When Sn(NMe2)4 adsorbed on hydroxylated wurtzite ZnO(10-10), with 3.0 terminal OH, 3.0 bridging OH and 3.0 H2O per nm² (coverage 0.75 per nm², intact) is calculated with RPBE-D3//r2SCAN+rVV10 (remark: not checked against measurements; at best metastable, as a reacted form is lower in r2SCAN+rVV10), the adsorption energy (negative if bound) is -1.10 eV.
When the Ni-Au-Sn compound Ni₂AuSn₄ (R3̄m, No. 166) is calculated with r2SCAN + Boltzmann transport (remark: this method missed its lab check), the phonon-limited resistivity at 295 K (along a) is 7.84 μΩ cm, the phonon-limited resistivity at 295 K (along c) is 19.2 μΩ cm and the phonon-limited resistivity at 295 K (averaged over directions) is 9.77 μΩ cm.
When Cl migration by the interstitial mechanism in Nb (Im-3m) (at the highest saddle for diffusion in three dimensions, Cl next to 8 Nb) is calculated with DFT (r2SCAN) (remark: rough, from a coarse k-mesh), the relaxation volume is 22.6 Å³.
When one impact of a neutral 75 eV Ar atom on fluorinated monoclinic HfO2(-111), with 18.3 F per nm² (incident along the normal, aimed at a point 0.1 Å from the highest Hf atom, on a line that passes 0.54 Å from F 1.8 Å above the top and 0.10 Å from Hf at the top, slab at 0 K, depths below the host's highest atom, negative above it) is calculated with r2SCAN molecular dynamics (remark: one trajectory, not a mean), the distance from the projectile to its nearest atom (at 20.7 fs) is 1.86 Å, the distance from the projectile to its nearest atom (at 27.9 fs) is 1.73 Å, the distance from the projectile to its nearest atom (at 50.5 fs) is 2.37 Å, the distance from the projectile to its nearest atom (at 70.8 fs) is 2.90 Å, the distance from the projectile to its nearest atom (at 92.3 fs) is 2.82 Å and the distance from the projectile to its nearest atom (at 113.7 fs) is 3.67 Å.
When adsorbed Ni(CO) on the Si-terminated (111) surface of NiSi₂ at a preadsorbed Si coverage of 10.4 atoms nm⁻² (1.15 nm² cell) is calculated with optB88-vdW//rev-vdW-DF2 (remark: the same calculation in rev-vdW-DF2 missed its lab check on clean surfaces), the formation energy (against Ni(s), CH4(g), H2O(g) and H2(g)) is 1.10 eV and the change in adsorption energy from the clean surface (positive if weaker) is 0.20 eV.
When interstitial Ar in cubic SrTiO3 (Pm-3m) (in the growth that favours it most, with chemical potentials relative to the elements of 0 eV for Ar) is calculated with r2SCAN with HSE06 band edges (remark: a lower state may be missing; the guest may have taken a host atom's site; not checked against measurements), the formation energy with Fermi level at valence band top (charge 0) is 7.07 eV.
We ran r2SCAN+rVV10 on the etch step (*Ge)2(*GeH)Ge(OH) + H2O(g) → (*Ge)2Ge(OH)2 + *GeH2 (H2O breaking the Ge-Ge dimer bond) on OH/H-terminated Ge(100)-(2×1) (one of each per dimer, all OH on one side of the row) (at the Ge that starts bonded to O at 1.80, Ge at 2.44, Ge at 2.45 and Ge at 2.51 Å, whose 2.51 Å bond breaks, 1.28 nm² cell) and found that its length of the new Ge-O bond in the product is 1.79 Å and its length of the new Ge-H bond in the product is 1.53 Å.
When a C vacancy with added 4 H near the interface of nitrided SiO2 on the polar faces of 4H-SiC (3.8 Å into the 4H-SiC from interface 1, the Si face, (0001), of 4H-SiC against nitrided SiO2) is calculated with DFT (r2SCAN) (remark: one site in one model; not checked against measurements), the binding energy (positive if bound) relative to 4 separate atoms of interstitial H 4.9 Å into the 4H-SiC (Fermi level at the VBM of 4H-SiC) is 2.73 eV, the binding energy (positive if bound) relative to 4 separate atoms of interstitial H 4.9 Å into the 4H-SiC (Fermi level at mid-gap of 4H-SiC) is 9.76 eV and the binding energy (positive if bound) relative to 4 separate atoms of interstitial H 4.9 Å into the 4H-SiC (Fermi level at the CBM of 4H-SiC) is 4.24 eV.
We ran PBEsol ΔSCF on r2SCAN+rVV10 geometries on a Cl atom (bonded to Si, and to Ni of the surface) of intact adsorbed SiCl2 on NiSi(010) (clean surface, Pnma indexing, b = shortest axis) (coverage 0.89 per nm²) (remark: not checked against measurements; the thin slab distorts; the surface is metastable, as it has a lower form; at best metastable, as a reacted form is lower) and found that its core-level Cl 2p3/2 binding-energy shift (relative to Cl bonded to Si in gaseous SiCl2, after adding the adsorbate-free surface's work function) is -2.18 eV.
When the 5-cation-layer CeO₂(111) slab (fluorite, Fm-3m) in vacuum (with 3 HCl taken up on each face per 51 Å² cell) is calculated with PBEsol on r2SCAN+rVV10 geometries (remark: not checked against measurements), the surface energy (mean of both faces, relative to the crystal and free HCl at 0 K) is -0.1 J/m2, the energy relative to the bulk cubic (fluorite, Fm-3m) phase and free HCl at 0 K is -42.1 meV per cation and the energy change from the bare film (per HCl taken up, negative if favorable) is -1.018 eV.
We ran r2SCAN+rVV10 on trimethylsilane (3MS) adsorbed on clean copper(100) (coverage 0.99 per nm², intact) and found that its net Bader charge on the adsorbate is 0.02 e and its work function change on adsorption is -0.83 eV.
When an O atom (bonded to 4 In; 3.78 Å from the defect) at interstitial H (charge -1; as a hydroxyl; nearest metals In at 2.5 Å, In at 2.6 Å, In at 2.7 Å, In at 2.8 Å and In at 2.9 Å) in In₂O₃ in the amorphous phase is calculated with DFT (r2SCAN) (remark: such values missed their lab check; a learned potential made the glass; it may ionize in a larger cell; metals trap two of the electrons, and in HSE06 such forms are almost never as stable as charge +1; includes a lasting rearrangement of the glass), the quadrupole coupling C_Q of ¹⁷O is 3.38 MHz and the field-gradient asymmetry η is 0.40.
We ran DD-r2SCAN on the N_O-Si_Y complex in cubic Y₂O₃ (in its lowest form at each charge) (remark: its two charges lie on unlike sites or axes; not checked against measurements) and found that its transition level above valence band (0/-2) is 5.75 eV, its pressure coefficient of the transition level's height above the valence band (0/-2) is 48 meV/GPa and its pressure coefficient of the transition level's depth below the conduction band (0/-2) is -19 meV/GPa.
We ran HSE06-D3(BJ)//r2SCAN+rVV10 on the ligand transfer F* + BCl3 → Cl* + BFCl2, which hands Cl to a top Y atom (originally bonded to 8 F) on YF3(010) (1.66 nm² cell) (remark: not checked against measurements) and found that its energy of the most strongly bound state found (relative to the separated reactants) is -1.56 eV and its reaction energy (from the most strongly bound state found to the separated products) is 1.02 eV.
When an O atom (bonded to 4 In at 2.10 to 2.28 Å) in amorphous In-Ga-Zn oxide (In:Ga:Zn = 10:1:1) (defect-free, quenched sample 7) is calculated with HSE06 on r2SCAN geometries (remark: such values missed their lab check; a learned potential made the glass), the quadrupole coupling C_Q of ¹⁷O is 1.79 MHz.
We ran DFT (r2SCAN) on InGaZnO4 (R3m) with Sr on 6.25% of the Zn sites (7.7×10²⁰ cm⁻³) (crystal with Ga and Zn in separate layers, periodic array of neutral dopants, at the undoped r2SCAN lattice, site symmetry m, no spin-orbit coupling) (remark: not checked against measurements) and found that its shift of the valence band edge on doping (aligned at the host's cores) is -0.034 eV, its spectral weight kept by the valence band edge is 90 %, its share of the valence band edge on Sr is 0.3 %, its shift of the conduction band edge on doping (aligned at the host's cores) is 0.050 eV, its spectral weight kept by the conduction band edge is 97 % and its share of the conduction band edge on Sr is 0.3 %.
We ran rev-vdW-DF2 on the reaction Mo(N(CH3)2)4* + O* → Mo(CH3NCH2)(N(CH3)2)3* + OH* on Mo(321) precovered with 10.8 O per nm² (1.67 nm² cell) (remark: this method missed its lab check on clean surfaces' barriers; the layer rearranges into a higher form than its reference, and a lower one may exist; the clean surface's cell may differ in width) and found that its energy of the transition state less that on the clean surface, both relative to the gas is 1.96 eV.
When an O atom (neighbours Zn at 1.87 Å (which has 4 O), Zn at 1.90 Å (4 O), Zn at 1.92 Å (4 O); 3.44 Å from the defect) at an O vacancy holding one H (charge -1; as H on metal; the missing O was bonded to 3 In; nearest metals In at 1.8 Å, In at 2.0 Å, In at 3.0 Å, In at 3.5 Å and Zn at 3.5 Å) in In-Zn-O in the amorphous phase (In:Zn at. ratio 2:1) is calculated with r2SCAN ΔSCF (remark: not checked against measurements; a learned potential made the glass; it may ionize in a larger cell; metals trap two of the electrons, and in HSE06 such forms are almost never as stable as charge +1; includes a lasting rearrangement of the glass; without the cell's charged background, about 0.2 eV higher per unit of positive charge), the core-level O 1s binding-energy shift (relative to its element's mean in the defect-free film) is -0.55 eV.
We ran ωB97M-V/SMD//B3LYP-D4 on the first intermediate in the aqueous cleavage of the Si-N bond of Si(NH2)2(OH)-N(SiH3)2 (a cluster model of silicon nitride) by two HF (3 further explicit waters, etchant at 1 mol/L, its parts already together, associative path; at this point: adduct) and found that its Si-N Wiberg bond order (bond to the leaving group) is 0.67, its intrinsic atomic orbital charge on the central Si is 1.81 e, its intrinsic atomic orbital charge on the leaving N is -1.34 e and its Si-F Wiberg bond order (new bond) is 0.50.
We ran DFT (r2SCAN) on a Ga atom (bonded to 4 O; to 5 O without the defect; 3.92 Å from the defect) at interstitial H (charge -1; as a hydroxyl; nearest metals Ga at 2.4 Å, In at 2.6 Å, In at 2.7 Å, In at 2.8 Å and In at 2.9 Å) in In-Ga-O in the amorphous phase (In:Ga at. ratio 3:1) (remark: such values missed their lab check; a learned potential made the glass; metals trap two of the electrons, and in HSE06 such forms are almost never as stable as charge +1; includes a lasting rearrangement of the glass; the sign means little, as η is near 1) and found that its quadrupole coupling C_Q of ⁷¹Ga is 19.4 MHz and its field-gradient asymmetry η is 0.91.
We ran BEEF-vdW + harmonic transition-state theory on rescaled rev-vdW-DF2 geometries and vibrations on bulkward diffusion of B at Ni(111) (ferromagnetic) (2.1 B atoms/nm², from its most stable site up to 2.15 Å deep to that 2.15 to 4.3 Å deep) (remark: not checked against measurements) and found that its log10 of the rate constant in s⁻¹ (200 °C) is -4.3, its log10 of the rate constant in s⁻¹ (300 °C) is -1.2 and its log10 of the rate constant in s⁻¹ (400 °C) is 0.9.
We ran hybrid DFT (HSE06) on aluminum on the zirconium site near the interface of a-ZrO₂ on a-Al₂O₃ (1.3 Å into the amorphous ZrO2 from interface 1, at a site bonded to 7 O, Fermi level at the VBM of amorphous ZrO2, against fcc Al and hcp Zr) (remark: one site in one model; a hybrid's energy for a metal is a doubtful reference; not checked against measurements) and found that its formation energy (charge -1) is 5.47 eV.
When a Zn atom (bonded to 4 O; 3.50 Å from the defect) at an O vacancy holding one H (charge -1; as H on metal; the missing O was bonded to 1 In and 2 Ga; nearest metals In at 1.8 Å, Ga at 1.8 Å, Ga at 2.4 Å, Ga at 3.2 Å and Ga at 3.3 Å) in amorphous In-Ga-Zn-O (In:Ga:Zn = 1:4:1) is calculated with HSE06 on r2SCAN geometries (remark: such values missed their lab check; a learned potential made the glass; metals trap two of the electrons, and in HSE06 such forms are almost never as stable as charge +1), the quadrupole coupling C_Q of ⁶⁷Zn is 22.7 MHz.
When the equilibrium [Ge(OH)₅]⁻ + C₃H₆O₃ ⇌ [Ge(C₃H₄O₃)(OH)₃]⁻ + 2 H₂O in aqueous solution (ligand, in any protonation state: L-lactate) is calculated with ωB97M-V/SMD//B3LYP-D4 with 12 explicit outer waters (remark: not checked against measurements, and ωB97M-V/SMD's mean absolute error on binding constants is 2.5 log units), the log10 of the equilibrium constant at 25 °C is 8.8 and the standard Gibbs energy of reaction at 25 °C is -50.1 kJ/mol.